Q: What does r²SCAN give for ScInN₂ (scandium indium nitride) (No. 141) (P = 2.5 GPa)?
A: The volume change is -1.223 %.

Q: What does r²SCAN give for alpha-AgGaO2 (R-3m) (at 5 GPa)?
A: The volume change is -2.917 %.

Task: estimate the r²SCAN result for In2GaP2Sb (I-4m2) (at 2 GPa).
Answer: volume change -2.849 %

Q: What does r²SCAN give for In2Al3PAs4 (I-4m2) (at 6 GPa)?
A: The volume change is -6.985 %.

Q: What does PBEsol give for SiSn (No. 186) (P = 2 GPa)?
A: The volume change is -2.964 %.

Q: What does r²SCAN give for SnSiGe₂ (No. 156) (P = 1.5 GPa)?
A: The volume change is -2.162 %.

Q: What does r²SCAN give for Al₈NP₇ (No. 115) (P = 1.5 GPa)?
A: The volume change is -1.464 %.

Q: What does r²SCAN give for Sc₃C₂ (scandium carbide) (No. 164) (P = 15 GPa)?
A: The volume change is -20.23 %.

Q: What does PBEsol give for Al₃PSb₂ (No. 156) (P = 3 GPa)?
A: The volume change is -4.380 %.

Task: estimate the r²SCAN result for SrPbP (strontium lead phosphide) (No. 129) (P = 3 GPa).
Answer: volume change -6.083 %

Q: What does r²SCAN give for Cs2GeF2Cl4 (I4/mmm) (at 4 GPa)?
A: The volume change is -17.35 %.

Task: estimate the r²SCAN result for the Ti-Pt-Pd compound TiPt₆Pd (No. 123) (P = 10 GPa).
Answer: volume change -3.548 %